Computed values

Q: What does r2SCAN+rVV10 give for the reaction Mo(CO)6 → Mo(CO)5* + CO* at a full inhibitor layer of iodoethane (bound by EtI → C2H5* + I*; 2.6 per nm²), less one molecule per cell, on bare Mo(110) surface (simulation cell cross-section 1.54 nm²) (remark: not checked against measurements; from a constrained structure, not a true saddle; other bonds change too; the inhibitors move aside, over an unknown barrier; the top is only an upper limit; the top may be a constrained point on the way into the layer)?
A: The ΔE‡ relative to the separated reactants is -1.18 eV and the transition-state energy difference between the inhibited and uninhibited surfaces (inhibited − uninhibited, each at its best site) is 4.13 eV.

Q: What does rev-vdW-DF2//r2SCAN+rVV10 give for the reaction O-H* + GaMe3 → O-GaMe2* + CH4 (GaMe3 = trimethylgallium) at a full inhibitor layer of butanethiol (bound by BuSH + OH* → C4H9S* + H2O; 3.3 per nm²), less one molecule per cell, on amorphous HfO2 with 6.7 OH per nm² (1.19 nm² cell) (remark: not checked against measurements; one patch of a glass that a learned potential made)?
A: The ΔE‡ relative to the separated reactants is 0.05 eV, the energy barrier with respect to the adsorbed state is 0.87 eV, the transition-state energy difference between the inhibited and uninhibited surfaces (inhibited − uninhibited, each at its best site) is 0.48 eV, the reaction energy to the adsorbed products, relative to the separated reactants is -0.97 eV and the overall energy change of reaction from isolated reactants to isolated products is -0.85 eV.

Task: estimate the optB88-vdW//r2SCAN+rVV10 result for the reaction CoCp2 → C10H9Co* + H* (by C-H scission; CoCp2 = bis(cyclopentadienyl)cobalt) at a full inhibitor layer of butanethiol (bound by BuSH → C4H9S* + ½ H2; 5.7 per nm²), less one molecule per cell, on bare Ru(0001) surface (simulation cell cross-section 1.57 nm²) (remark: not checked against measurements; the inhibitors move aside, over an unknown barrier).
Answer: ΔE‡ relative to the separated reactants 0.36 eV, energy barrier with respect to the adsorbed state 1.03 eV, transition-state energy difference between the inhibited and uninhibited surfaces (inhibited − uninhibited, each at its best site) 1.65 eV and reaction energy to the adsorbed products, relative to the separated reactants -0.41 eV

Q: What does r2SCAN+rVV10 give for the reaction Mo(CO)6 → Mo(CO)5* + CO* at a full inhibitor layer of pyrrole (bound by pyrrole → C4H4N* + ½ H2; 3.9 per nm²) on clean (100) surface of TiN (simulation cell cross-section 1.78 nm²) (remark: not checked against measurements; from a constrained structure, not a true saddle; the inhibitors move aside, over an unknown barrier)?
A: The ΔE‡ relative to the separated reactants is 1.63 eV, the energy barrier with respect to the adsorbed state is 2.30 eV and the transition-state energy difference between the inhibited and uninhibited surfaces (inhibited − uninhibited, each at its best site) is 2.71 eV.

Task: estimate the r2SCAN+rVV10 result for the reaction HfCl4 → HfCl4* (between the inhibitors) at a full inhibitor layer of phenylphosphonic acid (bound by PhPO3H2 → PC6H6O3* + ½ H2; 4.7 per nm²), less one molecule per cell, on bare Cu(111) surface (simulation cell cross-section 1.48 nm²) (remark: not checked against measurements; the inhibitors move aside, over an unknown barrier; the top may be a constrained point on the way into the layer).
Answer: ΔE‡ relative to the separated reactants -0.31 eV and energy barrier with respect to the adsorbed state 0.31 eV

Task: estimate the rev-vdW-DF2//r2SCAN+rVV10 result for the reaction CoCp(CO)2 → Co(C5H5)(CO)* + CO* (CoCp(CO)2 = dicarbonyl(cyclopentadienyl)cobalt) at a full inhibitor layer of acetylacetone (enol) (bound by Hacac → C5H7O2* + ½ H2; 2.7 per nm²), less one molecule per cell, on bare Co(0001) (1.47 nm² cell) (remark: not checked against measurements; from a constrained structure, not a true saddle).
Answer: ΔE‡ relative to the separated reactants -1.75 eV, energy barrier with respect to the adsorbed state 0.36 eV and transition-state energy difference between the inhibited and uninhibited surfaces (inhibited − uninhibited, each at its best site) 0.65 eV

Task: estimate the r2SCAN+rVV10 result for the reaction Zr(NMe2)4 → C8H23N4Zr* + H* (by C-H scission; Zr(NMe2)4 = tetrakis(dimethylamido)zirconium) on amorphous RuO2 film on Ru(0001) bearing 3.8 OH/nm² (model of the native oxide on Ru) (simulation cell cross-section 1.57 nm²) (remark: this method missed its lab check on barriers; its electronic state is in doubt; one patch of a glass that a learned potential made).
Answer: ΔE‡ relative to the separated reactants -2.37 eV

Q: What does optB88-vdW//r2SCAN+rVV10 give for the reaction O-[C3H9Si]* + Si(NCO)4 → O-Si(NCO)3* + [C3H9Si]NCO at a full inhibitor layer of (dimethylamino)trimethylsilane (bound by SiMe3(NMe2) + H* → SiC3H9* + C2H7N; 2.8 per nm²) on amorphous SiO2 film surface with an areal OH density of 4.1/nm² (simulation cell cross-section 1.45 nm²) (remark: not checked against measurements; an unconfirmed saddle; one patch of a glass that a learned potential made; the slab has a lower form)?
A: The ΔE‡ relative to the separated reactants is 1.56 eV and the energy barrier with respect to the adsorbed state is 2.53 eV.

Q: What does ωB97M-V//r2SCAN+rVV10 give for the reaction O-H* + HfCl4 → O-HfCl3* + HCl at a full inhibitor layer of trimethoxy(propyl)silane (bound by Si(nPr)(OMe)3 + H* → SiC5H13O2* + CH4O; 2.0 per nm²), less one molecule per cell, on amorphous WO3 with 4.1 OH per nm² (a model of tungsten's native oxide) (1.46 nm² cell) (remark: not checked against measurements; an unconfirmed saddle; one patch of a glass that a learned potential made)?
A: The ΔE‡ relative to the separated reactants is -0.21 eV, the energy barrier with respect to the adsorbed state is 1.53 eV and the transition-state energy difference between the inhibited and uninhibited surfaces (inhibited − uninhibited, each at its best site) is 0.51 eV.

Task: estimate the rev-vdW-DF2//r2SCAN+rVV10 result for the reaction MoF6 → MoF5* + F* at a full inhibitor layer of butanethiol (bound by BuSH → C4H9S* + ½ H2; 6.1 per nm²), less one molecule per cell, on bare W(110) surface (simulation cell cross-section 1.48 nm²) (remark: not checked against measurements; an unconfirmed saddle; the inhibitors move aside, over an unknown barrier; the reference layer relaxed to a lower form).
Answer: ΔE‡ relative to the separated reactants -2.62 eV, energy barrier with respect to the adsorbed state -0.05 eV and transition-state energy difference between the inhibited and uninhibited surfaces (inhibited − uninhibited, each at its best site) -0.01 eV

Task: estimate the rev-vdW-DF2//r2SCAN+rVV10 result for the reaction MoO2Cl2 → MoO2Cl* + Cl* at a full inhibitor layer of pyridine (bound by pyridine → C5H4N* + ½ H2; 5.2 per nm²), less one molecule per cell, on bare cubic TaN(100), distorted (1.54 nm² cell) (remark: not checked against measurements; a lower path may exist; from a constrained structure, not a true saddle; its electronic state is in doubt; the ideal slab's distortion is peculiar to this cell; the top may be a constrained point on the way into the layer).
Answer: ΔE‡ relative to the separated reactants -0.85 eV and transition-state energy difference between the inhibited and uninhibited surfaces (inhibited − uninhibited, each at its best site) 4.07 eV

Task: estimate the HSE06-D3(BJ)//r2SCAN+rVV10 result for the reaction HfCl4 → HfCl4* (between the inhibitors) at a full inhibitor layer of 3-hexyne (bound by hexyne + H* → C6H11*; 2.8 per nm²) on Cu2O(100) with 5.6 bridging OH/nm² (model of native copper oxide) (simulation cell cross-section 1.43 nm²) (remark: not checked against measurements; a lower path may exist; the top may be a constrained point on the way into the layer).
Answer: ΔE‡ relative to the separated reactants -0.18 eV and energy barrier with respect to the adsorbed state 1.21 eV

Q: What does optB88-vdW//r2SCAN+rVV10 give for the reaction Ru(tmm)(CO)3 → C7H5O3Ru* + H* (by C-H scission; Ru(tmm)(CO)3 = tricarbonyl(trimethylenemethane)ruthenium) at a full inhibitor layer of butylphosphonic acid (bound by BuPO3H2 → PC4H10O3* + ½ H2; 4.8 per nm²) on bare Pt(111) surface (simulation cell cross-section 1.67 nm²) (remark: not checked against measurements; from a constrained structure, not a true saddle)?
A: The ΔE‡ relative to the separated reactants is 5.39 eV, the energy barrier with respect to the adsorbed state is 5.86 eV and the transition-state energy difference between the inhibited and uninhibited surfaces (inhibited − uninhibited, each at its best site) is 7.60 eV.

Q: What does HSE06-D3(BJ)//r2SCAN+rVV10 give for the reaction N-H* + MoCp2H2 → N-MoH(C5H5)2* + H2 (MoCp2H2 = bis(cyclopentadienyl)dihydridomolybdenum) at a full inhibitor layer of acetic acid (bound by AcOH + NH2* → C2H3O2* + NH3; 4.3 per nm²), less one molecule per cell, on amorphous Si3N4 with 4.3 NH2 and 4.3 NH per nm² (1.16 nm² cell) (remark: not checked against measurements; a structure isn't fully relaxed; from a constrained structure, not a true saddle; its edge-sharing tetrahedra may be unusually reactive; one patch of a glass that a learned potential made; the slab has a lower form)?
A: The ΔE‡ relative to the separated reactants is 2.63 eV, the energy barrier with respect to the adsorbed state is 3.55 eV and the transition-state energy difference between the inhibited and uninhibited surfaces (inhibited − uninhibited, each at its best site) is 0.81 eV.

Q: What does r2SCAN+rVV10 give for the reaction Ru(EtCp)2 → Ru(EtCp)* + EtCp* (Ru(EtCp)2 = bis(ethylcyclopentadienyl)ruthenium) at a full inhibitor layer of aniline (bound by aniline → aniline*; 1.3 per nm²), less one molecule per cell, on bare Ir(111) surface (simulation cell cross-section 1.59 nm²) (remark: not checked against measurements; from a constrained structure, not a true saddle)?
A: The ΔE‡ relative to the separated reactants is -2.20 eV and the transition-state energy difference between the inhibited and uninhibited surfaces (inhibited − uninhibited, each at its best site) is 0.21 eV.

Task: estimate the HSE06-D3(BJ)//r2SCAN+rVV10 result for the reaction Ru(tmm)(CO)3 → RuC7H6O3* (in which the surface's O-H bond parts; Ru(tmm)(CO)3 = tricarbonyl(trimethylenemethane)ruthenium) at a full inhibitor layer of butanethiol (bound by BuSH + OH* → C4H9S* + H2O; 5.8 per nm²), less one molecule per cell, on hydroxylated (0001) surface of hexagonal La2O3 with 10.0 OH groups per nm² (simulation cell cross-section 1.20 nm²) (remark: not checked against measurements; a higher saddle may lie on the way; an unconfirmed saddle; the slab has a lower form; the surface has many forms, and lower ones may exist).
Answer: ΔE‡ relative to the separated reactants 1.81 eV, energy barrier with respect to the adsorbed state 2.44 eV and transition-state energy difference between the inhibited and uninhibited surfaces (inhibited − uninhibited, each at its best site) 2.03 eV